DFT results

At the DFT-r2SCAN level, Li₂SnGeO₄ [I4̄2m, No. 121] shows a computed smallest direct band-gap energy E_g,dir of 2.77 eV.